DFT results

Formula, Space group, System, Theory, Remark, Fraction of the island perimeter made up of open steps along [11-2] [%]
rhodium (Rh), "Fm-3m, #225", "large monolayer-high island on the (111) surface, unreconstructed, Wulff construction at 0 K from the close-packed A (square microfacet) and B (triangular microfacet) steps and the open step along [11-2]", r²SCAN+rVV10 on rescaled PBEsol geometries, "this method missed its lab check; run without spin, though a magnetic state lies lower", 4